Calculated properties

crystal  space group  case  theory  remark  result
thermal ALD of Ru on Ru(10-11) from alternating pulses of ruthenocene (RuCp2) and H2O  -  doses: 10 Pa for 2 s then 100 Pa for 10 s, with 5 s purges  a mean-field microkinetic model on r²SCAN+rVV10//rev-vdW-DF2 (worse than guessing on published processes)  this model missed its lab check; the model has no sink for the precursor's carbon, so any that stays limits growth; self-limited growth  net Ru growth per cycle (400 °C) 2.2 atoms/nm²
reaction Sc(acac)3(g) + SiCl4(g) → ScSi(s) + 9/2 C2H2(g) + 6 CO(g) + 4 H2(g) + 4 HCl(g)  -  acac: acetylacetonate  ωB97M-V with measured sublimation enthalpies and rev-vdW-DF2's formation energy of the solid  this method missed its lab check  reaction enthalpy at 298 K 24.17 eV
Si  Fd-3m, #227  Ir substituting for Si at the Lomer dislocation, Burgers vector 1/2⟨110⟩, line along ⟨110⟩, glide plane (001), core structure: 5/7 ring, one defect per 15.4 Å of line  dielectric-dependent r²SCAN hybrid on r²SCAN geometries  the same calculation in r2SCAN missed its lab check; may be much too strong, as the cell's other dislocations add to the shear; the crystal between the cell's cores is strongly sheared  binding energy to the dislocation (positive if they attract, Fermi level at mid-gap, charge -1 at the core and +1 in the bulk) 0.80 eV
gaseous TiHCl3  -  name: trichlorohydridotitanium  binary-encounter-Bethe (BEB) theory on G0W0 levels//ωB97X-D3(BJ)  not checked against measurements  electron-impact ionization rate coefficient (Maxwellian electrons, kT = 2 eV) 2e-16 m³/s; electron-impact ionization rate coefficient (Maxwellian electrons, kT = 3 eV) 2.2e-15 m³/s; electron-impact ionization rate coefficient (Maxwellian electrons, kT = 5 eV) 1.7e-14 m³/s; electron-impact ionization rate coefficient (Maxwellian electrons, kT = 10 eV) 9.4e-14 m³/s